Computed values

Crystal, Space group, Functional, "Band gap shift due to zero-point motion in a fixed cell, with phonons from r2SCAN [meV]", ΔEg(300 K) at fixed lattice parameters with r2SCAN phonons [meV]
Cs2PtTe2S, P-1, r²SCAN's harmonic phonons, -102, -279
wurtzite beryllium telluride, -, r²SCAN's harmonic phonons, -90, -146